Calculated properties

Ir (iridium) (space group Fm-3m), Ru in solid solution by DFT (r2SCAN) (remark: this method missed its lab check on differences between solutes) => activation energy for vacancy-mediated diffusion at equilibrium, referenced to the most stable site 4.38 eV
W (tungsten) (space group Im-3m), Ti in solid solution by PBEsol on r²SCAN geometries (remark: the same calculation in r2SCAN missed its lab check on differences between solutes) => activation energy for vacancy-mediated diffusion at equilibrium, referenced to the most stable site 5.33 eV
Re (space group P63/mmc), dissolved Ag by optB86b-vdW on r²SCAN geometries (remark: the same calculation in r2SCAN missed its lab check on differences between solutes) => activation energy for vacancy-mediated diffusion at equilibrium, referenced to the most stable site 4.89 eV
Cu (space group Fm-3m), dissolved Ti by RPBE on r²SCAN geometries (remark: the same calculation in r2SCAN missed its lab check on differences between solutes) => activation energy for vacancy-mediated diffusion at equilibrium, referenced to the most stable site 1.55 eV
Mo (space group Im-3m), dissolved Ni by DFT (r2SCAN) (remark: this method missed its lab check on differences between solutes) => activation energy for vacancy-mediated diffusion at equilibrium, referenced to the most stable site 4.04 eV
Rh (rhodium) (space group Fm-3m), Mo in solid solution by optB86b-vdW on r²SCAN geometries (remark: the same calculation in r2SCAN missed its lab check on differences between solutes; this route is in doubt) => activation energy for vacancy-mediated diffusion at equilibrium, referenced to the most stable site 4.09 eV